(100) GaIrZr4 surface in I422, #97, thickness t = 16.5 Å / GGA-PBEsol / density of states within about 0.2 eV of the Fermi energy 1.037 states/eV per atom
CoPt2Al4 in R-3m / OFR2 (remark: doubtful: the average over energy may be far from the value at the Fermi level itself, and can even change the other way) / density of states within about 0.2 eV of the Fermi energy 0.170 states/eV per atom
(100) SnPd2Ti surface in I4/mmm, #139, thickness t = 6.4 Å / rev-vdW-DF2 / density of states within about 0.2 eV of the Fermi energy 1.108 states/eV per atom
(001) CuPd3Fe surface in Cmcm, #63, thickness t = 7.7 Å / GAM / density of states within about 0.2 eV of the Fermi energy 0.781 states/eV per atom / near-EF spin polarization -65.25 % / maximum site-projected spin moment 3.419 μB
Ni4Rh in I4/m, #87 / GGA-PBEsol / density of states within about 0.2 eV of the Fermi energy 1.402 states/eV per atom / near-EF spin polarization -51.17 % / G_Hill 109.4 GPa / modulus of elasticity (Hill average) 284.3 GPa / elastic constant C11 356.4 GPa / elastic constant C12 161.1 GPa
Sc2CoAl4Ge2 in I4/mmm, (100) surface, 6.0 Å film / HISS / density of states within about 0.2 eV of the Fermi energy 0.331 states/eV per atom
SrLa5Au6 in Cmmm, (100) surface, 7.9 Å film / GGA-PBEsol / density of states within about 0.2 eV of the Fermi energy 0.824 states/eV per atom
(10-10) Pt3GeBi5 surface in P31m, #157, thickness t = 17.1 Å / GGA-PBEsol (remark: doubtful) / density of states within about 0.2 eV of the Fermi energy 0.518 states/eV per atom
Ru2CoNi2Al5 in P4mm, (110) surface, 8.3 Å film / r²SCAN / density of states within about 0.2 eV of the Fermi energy 0.490 states/eV per atom
(0001) Ni3Ta surface in R-3m, #166, thickness t = 19.2 Å / r2SCAN+rVV10 / density of states within about 0.2 eV of the Fermi energy 0.392 states/eV per atom
(111) In8ZnAg3 surface in Pm-3m, #221, thickness t = 3.8 Å / HSE (remark: doubtful) / density of states within about 0.2 eV of the Fermi energy 0.188 states/eV per atom
Sc2ZrNiAu2Al3, (010) film, about 12 Å thick ({10-10} on the underlying hexagonal axes) / LDA / density of states within about 0.2 eV of the Fermi energy 0.694 states/eV per atom